DFT results

formula  space group  functional  electronic density of states near the Fermi level (within about 0.2 eV) [states/eV per atom]
V2GeN  P63/mmc  rev-vdW-DF2  0.881